{"formula": "Cl2 adsorbed on dried amorphous SiO2, with strained, exposed Si and 1.4 free OH per nm²", "case": "coverage 0.69 per nm², intact", "xc": "rev-vdW-DF2//r2SCAN+rVV10", "remark": "the same calculation in r2SCAN+rVV10 missed its lab check; one small patch, and a learned potential made the glass; the surface is metastable, as it has a lower form", "Ead (negative values indicate attraction to the surface) [eV]": -0.36}
{"formula": "amorphous InGaZnO4 (a-InGaZnO4)", "case": "Ga atom (bonded to 5 O; 3.16 Å from the defect) at interstitial H (charge -1; as H on metal; nearest metals Ga at 1.9 Å, In at 1.9 Å, Ga at 3.2 Å, Ga at 3.2 Å and Ga at 3.4 Å)", "xc": "r2SCAN", "remark": "such values missed their lab check; a learned potential made the glass; usually not the lowest form at this charge; includes a lasting rearrangement of the glass", "C_Q(⁷¹Ga) [MHz]": -20.8, "asymmetry parameter η of the electric field gradient tensor": 0.25}